PET-OMAD-S (machine-learned potential) gives HfZrTi2Mo2N6 [Pm] (+1% biaxial strain in the (001) plane) a mean atomic volume of 10.4 Å³/atom.

DFT (PBE) predicts that HfVW2Si4 [Pmm2] (lattice fixed to that of HfTiW2Si4) has a near-Fermi-level density of states (DOS, window half-width ≈ 0.2 eV) of 0.588 states/eV per atom.

r2SCAN meta-GGA predicts that Sc2AsPO8 [I-4m2] ((001) in-plane biaxial strain of +0.75%) has a cell length a of 6.729 Å, a c of 5.942 Å, a crystal density of 3.997 g/cm^3, an average nearest-neighbour interatomic distance of 1.709 Å, a shortest Sc–neighbor distance in the first coordination shell of 2.134 Å and a largest Sc–ligand distance in the first coordination shell of 2.323 Å.

HSE06 hybrid DFT gives Li2ZrWO6 [P4/m] a calculated band gap of 3.45 eV.